bare Cu(100), reaction AlMe3 → AlMe2* + Me* (dissociative adsorption), 1.01 nm² cell by rev-vdW-DF2//r2SCAN+rVV10 (remark: not checked against measurements) → adsorption energy before reaction (negative if bound) -0.95 eV, reaction energy (from the separated reactants to the product) -0.79 eV
bixbyite yttrium oxide, Zn substituting for Y, Y site with O coordination number 6 and average bond distance 2.28 Å, supercell moment 0 μB for charge -1, 1 μB for charge -2 by DD-r2SCAN (remark: it has rearranged away from the named sites; one charge is never the lowest (negative U); one vibration describes it poorly; such values missed their lab check) → Huang Rhys factor (charge -1, from the geometry of charge -2) 81, effective phonon energy (charge -1, along the -1/-2 configuration coordinate) 20 meV, effective phonon energy (charge -2, along the -1/-2 configuration coordinate) 20 meV
Ni₂Al₃ [P-3m1], Pd substituting for Al, energetically preferred site among the inequivalent ones by DFT-r2SCAN (remark: not checked against measurements) → solution energy (against bulk Pd and bulk Al) 1.03 eV
amorphous phase of In-Ga-Zn-O with 1:3:6 cation stoichiometry, O atom (bonded to 1 Ga and 2 Zn; to 1 Ga and 3 Zn without the defect; 2.86 Å from the defect) at an O vacancy with one H 4.0 Å away (charge -1; as H on metal; the missing O was bonded to 2 Ga and 2 Zn; the metals nearest to the vacant site are Ga at 1.3 Å, Zn at 1.8 Å, Zn at 2.0 Å, Zn at 3.1 Å and Ga at 3.6 Å) by HSE06 on r2SCAN geometries (remark: such values missed their lab check; a learned potential made the glass; metals trap two of the electrons, and in HSE06 such forms are almost never as stable as charge +1; includes a lasting rearrangement of the glass) → quadrupole coupling C_Q of ¹⁷O 4.58 MHz
reaction SiH3CH3* → CH3* + SiH3* on Ru/Si-terminated CsCl-type RuSi(110) precovered with 8.2 CH3 per nm², 0.97 nm² surface supercell by harmonic transition-state theory on r2SCAN+rVV10//rev-vdW-DF2 (remark: the same calculation in rev-vdW-DF2 missed its lab check on clean surfaces' barriers; the saddle has no imaginary mode on a rigid slab; the surface itself rearranges; the layer rearranges into a higher form than its reference, and a lower one may exist; the saddle is mainly another motion than the bond's breaking) → log10 of the reaction probability per collision from the gas (300 °C, if the layer doesn't block it) -22.5
gaseous SbMe2Ph, name: dimethyl(phenyl)antimony by binary-encounter-Bethe (BEB) theory on Hartree-Fock orbitals with an ωB97M-V threshold (remark: not checked against measurements) → total electron-impact ionization cross section at 10 eV 0.807 Å², total electron-impact ionization cross section at 12 eV 2.25 Å², total electron-impact ionization cross section at 15 eV 4.71 Å², total electron-impact ionization cross section at 20 eV 9.72 Å², total electron-impact ionization cross section at 30 eV 16.8 Å², total electron-impact ionization cross section at 50 eV 22.3 Å²
wurtzite zinc oxide, Ag substituting for Zn complexed with an O vacancy defect, total magnetic moment 1 μB for q = 0 and 0 μB for q = -1 by DD-r2SCAN (remark: one charge is never the lowest (negative U); such barriers missed their lab check, and real ones can be far lower) → classical capture barrier from the configuration-coordinate curves (electron capture at charge 0) 0.04 eV, Marcus capture barrier (electron capture at charge 0) 0.04 eV, classical capture barrier from the configuration-coordinate curves (hole capture at charge -1) 0.73 eV, Marcus capture barrier (hole capture at charge -1) 0.47 eV
surface reaction CH₃CH_ads → CH₃C_ads + H_ads on RuAl(110), Al/Ru termination by rev-vdW-DF2 (remark: this method missed its lab check; the saddle is mainly another motion than the bond's breaking) → activation barrier from the adsorbed reactant 0.16 eV
F-covered monoclinic HfO₂(-111), 18.3 F atoms/nm², top Hf atom (originally bonded to 6 F; already out on the surface, 6.3 Å from its lattice site) carrying 2 H (the surface has 2 F fewer), rebuilt surface, 1.31 nm² simulation cell by r2SCAN+rVV10 (remark: includes a rearrangement of the surface; the surface has many rebuilt forms, and lower ones may exist; the surface is metastable, as it has a lower form) → Bader charge of the Hf atom 2.73 e, total Bader charge of the ligands -1.15 e, outward displacement of the Hf atom -2.75 Å, length of the Hf atom's shortest bond to the surface 2.01 Å, number of the Hf atom's remaining bonds to the surface 5
4H-SiC (P63mc) with Bi on 0.781% of the C sites (3.8×10²⁰ cm⁻³), periodic array of neutral dopants, site beside 4 Si (hexagonal), at the undoped r2SCAN lattice, site symmetry 3m, no spin-orbit coupling by DFT-r2SCAN (remark: not checked against measurements; another form is close in energy, and other methods may prefer it; its carriers are neither clearly free nor bound) → magnetic moment per dopant 0.45 μB, magnetic moment on Bi 0.00 μB, magnetic moment on Bi's neighbors 0.04 μB
ScCl₃⁻ formation by DEA to ScCl₃·THF with loss of THF in the gas phase, thf: tetrahydrofuran by ωB97M-V//ωB97X-D3(BJ) (remark: not checked against measurements) → thermochemical threshold energy at 0 K -0.25 eV
homogeneous gas-phase silylation step GeH₄ + Si₂Cl₆ → GeH₃SiCl₃ + SiHCl₃ by r2SCAN-D4//ωB97X-D3(BJ) (remark: not checked against measurements) → reaction enthalpy at 298 K -15.6 kJ/mol
oxidation of Si(SiH₃)₂F-H at its Si-H bond by H₂O₂ with added HCl in aqueous solution (cluster model of Si), stepwise oxidation by 1 molar preassociated etchant with 3 added explicit waters by DLPNO-CCSD(T)/CBS//B3LYP-D4 plus ωB97M-V/SMD solvation (remark: this method missed its lab check) → Gibbs energy of the reactant complex relative to the separated reactants (25 °C) 15.0 kJ/mol, Gibbs energy of the intermediate relative to the separated reactants (adduct, 25 °C) 77.7 kJ/mol, Gibbs energy of the second transition state relative to the separated reactants (H-O forms, Si-H breaks and O-O breaks, 25 °C) 114.8 kJ/mol, Gibbs energy of the product complex relative to the separated reactants (25 °C) -439.2 kJ/mol
pristine monoclinic HfO₂(001), Si atom (bonded to 3 H and Si, and to O and Hf of the surface) of intact adsorbed Si2H6, adsorption density 0.95 nm⁻² by r2SCAN on r2SCAN+rVV10 geometries (remark: the surface is metastable, as it has a lower form; at best metastable, as a reacted form is lower; a bond of the surface opens) → Bader charge of Si (ground state) 1.79 e, Bader charge of Si (with the core hole, counting its charge) 1.15 e, adsorbate's gain of Bader electrons with the core hole (which overstates the charge transfer) 0.39
hexagonal gallium nitride, Mn substituting for Ga complexed with S substituting for N, charge 0, spin 5/2, about Cs symmetry, nucleus: Ga with 4 N at 1.91 to 1.97 Å, 3.3 Å from the atom with the most spin by PBEsol on HSE06 geometries (remark: the isotropic part lacks core polarization) → isotropic ⁶⁹Ga hyperfine coupling a 12.4 MHz, axial ⁶⁹Ga hyperfine coupling b (A∥ = a + 2b) 0.88 MHz
cubic diamond (carbon), substitutional Ca, BTE-RTA at 300 K, neutral defect density of 1e20 cm^-3 by HSE06 (partly with r2SCAN force constants) + T-matrix and Boltzmann transport (remark: the same calculation in r2SCAN missed its lab check; rough, as its electronic state depends on the k-points) → phonon frequency (below which 50% of the heat is carried) 4.3 THz, phonon mean free path (below which 50% of the heat is carried) 2300 nm
amorphous phase of In-Ga-Zn-O with 5:1:6 cation stoichiometry, O atom (bonded to 1 In and 3 Zn at 1.96 to 2.15 Å), pristine structure from quench run 6 by DFT-r2SCAN (remark: such values missed their lab check; a learned potential made the glass) → quadrupole coupling C_Q of ¹⁷O -2.25 MHz, field-gradient asymmetry η 0.70
amorphous phase of In-Ga-Zn-O with 3:1:1 cation stoichiometry, O atom (bonded to 2 In and 1 Ga at 1.85 to 2.14 Å), pristine structure from quench run 5 by DFT-r2SCAN (remark: such values missed their lab check; a learned potential made the glass) → quadrupole coupling C_Q of ¹⁷O 5.14 MHz, field-gradient asymmetry η 0.21
3C-silicon carbide [F-43m], Mn substituting for Si, total magnetic moment 3 μB for q = 0 and 4 μB for q = -1 by DFT-r2SCAN (remark: such barriers missed their lab check, and real ones can be far lower) → classical capture barrier from the configuration-coordinate curves (electron capture at charge 0) 0.01 eV, Marcus capture barrier (electron capture at charge 0) 0.01 eV, Marcus capture barrier (hole capture at charge -1) 1.08 eV
bilayer of GaSe-type Ga2SSe (S-Ga-Ga-Se from the bottom) on GaSe with its upper layer shifted 5/12 of the cell's long diagonal from AbbA AccA stacking, sites lettered from the bottom, anions in capitals, strained to a common lattice, AbbA BaaB is at 1/3 by r2SCAN+rVV10 (remark: not checked against measurements) → energy relative to AbbA BaaB stacking 7.80 meV per unit cell, interlayer spacing between the facing atomic planes 3.315 Å, electrostatic potential step (vacuum above minus below) 208.0 mV
clean β-Si₃N₄(10-10) slab, C atom (bonded to 3 H, and to Si of the surface) of intact adsorbed GaMe3, adsorption density 0.76 nm⁻² by HSE06 ΔSCF on r2SCAN+rVV10 geometries (remark: its lab check passed, but had no case like this; partly dissociated, with a bond stretched by over 18%; at best metastable, as a reacted form is lower; less sure, as electrons probably drifted into a level that the hole pulls down) → core-level C 1s binding energy (from the vacuum level of the adsorbate-free surface, calibrated to one measured line) 291.71 eV
inward diffusion of S at the Si/Ti-terminated C54-TiSi₂(131) surface, axes a < b < c, 1.4 S atoms/nm², from its most stable site on the surface to that 2.15 to 4.3 Å deep by rev-vdW-DF2 (remark: not checked against measurements; rough, as the saddle is mainly a motion of other atoms; the saddle leads to a state with a displaced host atom) → zero-point correction to the barrier -0.01 eV, rate prefactor (300 °C) 3.8e+12 s⁻¹
solid Re(C8H7)(CO)3 (C8H7 has SMILES C1=Cc2ccc[c-]2C1), molecular crystal, SG P-1, 2 f.u./primitive cell by rev-vdW-DF2 → mean Re-C bond length 2.175 Å, shortest intermolecular H-H contact 2.15 Å, shortest intermolecular O-H contact 2.47 Å, shortest intermolecular C-H contact 2.75 Å, shortest intermolecular Re-O contact 4.12 Å
amorphous SiO2 with 4.1 F per nm², etch step (*O)3SiF + CF2(g) → (*O)2SiF-CF2-*O (CF2 inserting into the Si-O back bond), at a site with one Si that starts bonded to F at 1.56, O at 1.61, O at 1.62 and O at 1.64 Å, whose 1.62 Å bond breaks, 1.45 nm² cell by rev-vdW-DF2//r2SCAN+rVV10 (remark: r2SCAN+rVV10 missed its lab check on barriers; one patch of a glass that a learned potential made; one site of one small amorphous model; the surface is metastable, as it has a lower form) → activation barrier (from the adsorbed state) 0.55 eV, transition-state energy (relative to the separated reactants) 0.26 eV, reverse barrier 1.61 eV, overall barrier (largest rise from any state to a later one) 0.55 eV
interstitial Cl in amorphous In-Ga-Zn oxide (In:Ga:Zn = 1:1:2), mean over sites by r2SCAN + transition-state theory (remark: a learned potential made the glass; not checked against measurements; a lower hop is often missed; one hop doesn't show how mobile it is) → log10 of the lowest-barrier hop's rate per second (charge -1, Cl moves to another place, at 100 °C) -7.2, log10 of the lowest-barrier hop's rate per second (charge -1, Cl moves to another place, at 250 °C) -1.4, log10 of the lowest-barrier hop's rate per second (charge -1, Cl moves to another place, at 400 °C) 1.7
MoO(OH)Br₂ adspecies on the Si termination of Mo₅Si₃(110) by rev-vdW-DF2 (remark: this method missed its lab check; some starts fell apart, so it may be short-lived) → formation energy (against Mo(s), HBr(g), H2O(g) and H2(g)) -4.21 eV
clean (010)-oriented NiSi surface (Pnma convention, b shorter than a and c), C atom (bonded to H and 2 C; one of 2 alike) of intact adsorbed Pt(MeCp)Me3, adsorption density 0.89 nm⁻² by RPBE ΔSCF on r2SCAN+rVV10 geometries (remark: not checked against measurements; the thin slab distorts; the surface is metastable, as it has a lower form; partly dissociated, with a bond stretched by over 18%; at best metastable, as a reacted form is lower) → core-level C 1s binding-energy shift (relative to C bonded to H, 2 C and Pt in gaseous Pt(MeCp)Me3, C-C 1.43 Å, C-Pt 2.33 Å, after adding the adsorbate-free surface's work function) -1.47 eV
Zr at an Ta site in a-Ta₃₉Al₁₄N₄₇, averaged over the different sites by RPBE on r2SCAN geometries (remark: not checked against measurements; a learned potential made the glass; sites were chosen for an easy hop of the host's atom) → binding energy to a neighbouring Ta vacancy (positive if they attract) 0.08 eV, barrier to hop into a neighbouring Ta vacancy 1.04 eV, activation energy of the vacancy hop relative to Ta's own (barrier difference less binding) -0.48 eV
bixbyite-In₂O₃(001)/a-Al₂O₃ heterostructure, O atom (bonded to 1 Al at 1.74 Å and 2 In at 2.08 to 2.20 Å; 3.1 Å from the defect's centre; 0.1 Å into the bixbyite In2O3 from the interface) at an O vacancy with added F (charge +1; 1.4 Å into the amorphous Al2O3 from the interface) in a stack by HSE06 ΔSCF (remark: atoms' shifts narrowly missed their lab check; one small model of the interface) → core-level O 1s binding-energy shift (relative to the same atom without the defect) 0.77 eV
Ge diffusion within the Σ5 symmetric tilt grain boundary with (210) boundary plane and [001] tilt axis in fcc Rh by DFT-r2SCAN (remark: this method missed its lab check; may depend on the cell's width) → activation energy including any defect formation (along [1-20]) 2.30 eV, activation energy in the easiest direction minus the bulk's -1.41 eV, activation energy in the easiest direction minus the bulk's, plus the segregation energy -2.24 eV
gallium zinc oxide (amorphous, 1 Ga per 2 Zn), Zn atom (bonded to 4 O; 3.82 Å from the defect) at interstitial H (charge +1; as a hydroxyl; nearest metals Zn at 2.3 Å, Zn at 2.4 Å, Ga at 2.5 Å, Zn at 2.5 Å and Zn at 2.5 Å) by DFT-r2SCAN (remark: such values missed their lab check; a learned potential made the glass) → quadrupole coupling C_Q of ⁶⁷Zn 28.9 MHz, field-gradient asymmetry η 0.65
zinc-blende-type Al₀.₆₇Sc₀.₃₃N alloyed with Zn and Hf at cation fractions of 2.08% and 2.08%, respectively, relaxed lattice parameters and positions (zero stress), one Al₃₀Sc₁₆HfZnN₄₈ SQS, no configurational averaging by r2SCAN+rVV10 (remark: not checked against measurements) → energy relative to the wurtzite phase 113.9 meV per formula unit